Simulation summary

K2HgTe2 (C2/m) by PET-OMat-S (machine-learned potential) → E_f -0.8 eV per atom
rutile molybdenum dioxide(101), d_slab = 5.2 Å by r2SCAN (remark: doubtful) → largest atomic spin magnetic moment 0.000 μB
Co2Ni2InSnSb2 (#25) by HISS → V/N 16 A^3/atom
NiAg2Zn5(100) (#139), d_slab = 8.0 Å by GAM (remark: doubtful: it includes the strain energy of another functional's geometry) → surface energy per unit area 1.1 J/m^2
L12 uranium trialuminide, Sn(Al) defect, substituted fraction x = 1/24 by HSE06 (remark: not the ground state; doubtful) → substitution energy E_sub -0.1 eV
Pd3Se4 (#12) by PBEsol → Θ_D (elastic) 227.8 K
SrNiSi2(10-10) (#166), d_slab = 6.7 Å by PBEsol → electron work function 3.6 eV
TaCo2Al (#225) by LDA (remark: doubtful) → spin polarization near the Fermi level -4.76 %
PdCu2Sn4(10-11) (#166), d_slab = 11.0 Å by LDA → electronic DOS in a window of about ±0.2 eV centered on the Fermi energy 0.411 states/eV per atom
Ba3SiO5 (I4/mcm), Lu substituting for Ba (8-fold site), 1 in 12 by PBEsol+D3(BJ) (remark: doubtful: it includes the strain energy of another functional's geometry) → substitution energy E_sub 1.9 eV
BaPt2Al2 (#139) by MS-PBEl → electronic DOS in a window of about ±0.4 eV centered on the Fermi energy 0.454 states/eV per atom
CaRuRhC2 (I-4m2), (100) surface, 11.1 Å film by HSE06 → electronic DOS in a window of about ±0.2 eV centered on the Fermi energy 0.193 states/eV per atom